Crystal & System & Functional & Remark & Intrinsic activation energy of the surface step, from the adsorbed reactant [eV] \\
\hline
loss of one H atom from adsorbed SiH(CH$_3$)$_3$ to the Ru(0001) surface, leaving Si(CH$_3$)$_3$* and H*, at a silicon precoverage of 11.8 atoms per nm² & 1.02 nm² cell & r2SCAN+rVV10//rev-vdW-DF2 & the same calculation in rev-vdW-DF2 missed its lab check on clean surfaces' barriers; the surface itself rearranges; the layer rearranges into a lower form than its reference; counts from the reactant's rearranged layer & 0.24 \\